Ru2Al3 (I4/mmm), -4.5% biaxial strain parallel to (110), zero out-of-plane strain
functional: DFT-r2SCAN
density of states within about 0.2 eV of the Fermi level: 0.215 states/eV per atom
energy relative to the unstrained cell: 92.34 meV/atom
mean in-plane stress, positive in tension: -27.50 GPa

C49 ZrSi2
functional: MS-B86bl
density of states within about 0.2 eV of the Fermi level: 0.233 states/eV per atom

In2SiSTe2 (P3m1)
functional: SOGGA11
remark: doubtful: it relaxed to a cell whose proportions differ from the given one's by over 8%
density of states within about 0.2 eV of the Fermi level: 0.440 states/eV per atom

YAg4Al (F-43m), on the lattice of YAg4In
functional: DFT (LDA)
remark: doubtful: the average over energy may be far from the value at the Fermi level itself, and can even change the other way
density of states within about 0.2 eV of the Fermi level: 0.182 states/eV per atom

Ni5ZnSe (P4/mmm)
functional: HSEsol
density of states within about 0.2 eV of the Fermi level: 0.153 states/eV per atom

Ti2Rh (I4/mmm), ε_[001] = -3%, uniaxial
functional: DFT-PBEsol
density of states within about 0.2 eV of the Fermi level: 0.521 states/eV per atom
mean Fermi velocity: 3.846 10⁵ m/s
energy relative to the unstrained cell: 8.294 meV/atom
uniaxial stress, positive in tension: -5.968 GPa

TaSi2 (Cmcm), on the lattice of HfSi2
functional: r2SCAN+SOC
density of states within about 0.2 eV of the Fermi level: 0.396 states/eV per atom

ZrAgIn2 (P4/mmm)
functional: DFT-HSE06
density of states within about 0.2 eV of the Fermi level: 0.289 states/eV per atom
mean Fermi velocity: 7.301 10⁵ m/s
shear modulus (Hill average): 50.17 GPa
Young's modulus (Hill average): 127.8 GPa
elastic constant C11: 144.8 GPa
elastic constant C12: 69.44 GPa

Ni2CuIn (P4/mmm)
functional: DFT (LDA)
density of states within about 0.2 eV of the Fermi level: 0.331 states/eV per atom
mean Fermi velocity: 4.599 10⁵ m/s

Cu2NiAl3 (P4/mmm)
functional: mBEEF
density of states within about 0.2 eV of the Fermi level: 0.212 states/eV per atom

Cu6Te3Se (R3)
functional: DFT-r2SCAN
density of states within about 0.2 eV of the Fermi level: 0.719 states/eV per atom

ZrTiAs2 (P-6m2)
functional: DFT-PBEsol
density of states within about 0.2 eV of the Fermi level: 0.372 states/eV per atom
shear modulus (Hill average): 73.40 GPa
Young's modulus (Hill average): 185.3 GPa
elastic constant C11: 190.4 GPa
elastic constant C12: 88.30 GPa
elastic constant C13: 99.76 GPa

MgYPd4 (F-43m)
functional: DFT (LDA)
density of states within about 0.2 eV of the Fermi level: 0.400 states/eV per atom

Y3Pt2Zn (P4/mmm)
functional: DFT (LDA)
density of states within about 0.2 eV of the Fermi level: 0.617 states/eV per atom

MoP (P63/mmc)
functional: r2SCAN-L
density of states within about 0.2 eV of the Fermi level: 0.463 states/eV per atom

MoAl3 (P63/mmc), on the lattice of TiAl3
functional: DFT-r2SCAN
density of states within about 0.2 eV of the Fermi level: 0.769 states/eV per atom